Calculated properties

According to DFT-HSE06, La on Sr's site in SrGa2O4 in P21/c (site 4e at 0.2 0.15 0.2) has a trap level Et − Ev (+1/0) of 4.53 eV and a trap depth Ec − Et (+1/0) of 0.04 eV.